{"formula": "bismuth indium oxide (Bi2InO5)", "sg": "Pnma, no. 62", "xc": "DFT (r2SCAN)", "magnetization M [Bohr magnetons per atom]": 0.00}
{"formula": "Ca-In-Pb compound CaIn5Pb2", "sg": "P4/mmm, no. 123", "xc": "DFT (r2SCAN)", "magnetization M [Bohr magnetons per atom]": 0.00}